Simulation summary

PBEsol gives trigonal InGa$_3$B$_2$P$_6$ (P3m1) a theoretical E$_g$ of 0.15 eV. rVV10 gives monoclinic CrMo$_3$O$_{12}$ (Pm) (remark: doubtful) a theoretical E$_g$ of 1.07 eV. SCAN gives rock salt ZrC (P = 20 GPa) a theoretical E$_g$ of 0.00 eV. HSE06@PBE gives orthorhombic LaYAl$_2$O$_6$ (Imm2) (+1.5% biaxial strain parallel to (001), zero out-of-plane strain) a theoretical E$_g$ of 6.12 eV. HSE06@PBE predicts that hexagonal ordered GaSe$_{0.5}$S$_{0.5}$ (P6$_3$mc) (-1.5% biaxial strain parallel to (0001), zero out-of-plane strain) has a theoretical E$_g$ of 2.13 eV. PBEsol predicts that tetragonal HfO$_2$ (P4$_2$/mnm) (with the lattice vectors of RuO$_2$) has a theoretical E$_g$ of 4.54 eV. When HfO2 (phase not stated) is measured, the band gap is 6.0 eV (gate dielectric). PBEsol predicts that 15R-SiC (R3m) (-1.2% biaxial strain in the (0001) plane) has a theoretical E$_g$ of 1.77 eV. When unstrained SiC (15R, R3m) is measured, the band gap is 3.02 eV (0 K). PBE0@PBE gives tetragonal TaNbO$_5$ (I4mm) a theoretical E$_g$ of 3.83 eV.